Simulation summary

An atomically thin sheet of SnTiSe4 [C2/m] (2 layers) was studied in r2SCAN+D3(BJ), where its density of states within about 0.2 eV of the Fermi energy equals 0.211 states/eV per atom.

The (010) surface of BaAuBiSe3 [P21/m] (8.5 Å film) was studied in PBEsol (remark: doubtful: the cells may differ in a second way, such as a distortion that only some of them made, so their differences needn't come from the stated change), where its surface formation energy equals 0.35 J/m².